Simulation summary

When an O-on-N substitution in orthorhombic InGaNSb (Pmn21) (1 in every 8 substituted) is calculated with r2SCAN+D4, the ΔE_sub is -1.97 eV. When a Mo-on-Nb substitution (site 1 of 2) in triclinic niobium nickel antimonide (Nb3Ni5Sb5) (P1) (1 in every 6 substituted) is calculated with r2SCAN+rVV10, the ΔE_sub is 1.62 eV.